Simulation summary

RaPtCl6 (R-3m, rhombohedral) by DFT-PBEsol => median energy of optical transitions 5.670 eV